| Compound | Case | Method | Remark | Result |
|---|---|---|---|---|
| a-SiO₂ with 4.1 surface OH sites per nm² | band of the C-C stretch of CH3 bonded to C (mixed with the N-C stretch of CH3 bonded to N; N-C stretch of CH2 bonded to C and N; the higher in wavenumber of 2 such; one mode per cell) at the reacting site after the step O-H* + (O)2Hf(NEtMe)2* → (O)3Hf(NEtMe)* + HNEtMe (earlier: Hf(NEtMe)4 binds at O-H and loses NEtMe as HNEtMe, then the grafted group loses NEtMe as HNEtMe to another O-H), computational cell 1.5 nm² in area | r2SCAN+rVV10 | one small patch, and a learned potential made the glass; the product may have lower forms | mean bond distance of the stretching bonds 1.522 Å; bond-projected interatomic force constant in Cartesian coordinates 18.0 eV/Å²; proportion of the band due to the named motion 22 % |
| β-Si3N4(0001) with 6.0 NH2 and 6.0 NH per nm² | band of the N-H stretch of weakly hydrogen-bonded NH bonded to two Si (3 modes per cell) at the reacting site before the step N-H* + HfBr4 → N-HfBr3* + HBr, 1.5 nm² cell | DFT (PBEsol) | - | mean bond distance of the stretching bonds 1.040 Å |
| a-InGaZnO₄ with 6.9 surface OH sites per nm² | band of the Ga-O stretch of OH bonded to Ga (one mode per cell) at the reacting site after the step O-AlCl2* + H2O → O-AlCl(OH)* + HCl (earlier: AlCl3 monomer binds at O-H and loses Cl as HCl), computational cell 1.2 nm² in area | r2SCAN+rVV10 | one small patch, and a learned potential made the glass; the product may have lower forms | mean bond distance of the stretching bonds 1.830 Å |